Computed values

When a H–Ta defect pair (H_i–Ta_Hf) in ordered Hf0.5Zr0.5O2 [Pc] (net spin 1 μB at charge -1 and 0 μB at charge -2, in a metastable form at charge -1) is calculated with HSE06 (remark: a lower electronic state was found; such values missed their lab check), the relaxation energy (charge -1, from the geometry of charge -2) is 1.18 eV, the Huang Rhys factor (charge -1, from the geometry of charge -2) is 49, the effective phonon energy (charge -1, along the -1/-2 configuration coordinate) is 20 meV, the relaxation energy (charge -2, from the geometry of charge -1) is 1.15 eV, the Huang Rhys factor (charge -2, from the geometry of charge -1) is 40 and the effective phonon energy (charge -2, along the -1/-2 configuration coordinate) is 24 meV.
When Sc on Si's site next to interstitial H in 4H-SiC [P63mc] (on the quasi-cubic site of Si, net spin 1 μB at charge -1 and 0 μB at charge -2, in a metastable form at charge -1) is calculated with HISS (remark: one charge is never the lowest (negative U); such values missed their lab check), the relaxation energy (charge -1, from the geometry of charge -2) is 0.56 eV, the Huang Rhys factor (charge -1, from the geometry of charge -2) is 12, the effective phonon energy (charge -1, along the -1/-2 configuration coordinate) is 42 meV, the relaxation energy (charge -2, from the geometry of charge -1) is 1.15 eV, the Huang Rhys factor (charge -2, from the geometry of charge -1) is 18 and the effective phonon energy (charge -2, along the -1/-2 configuration coordinate) is 62 meV.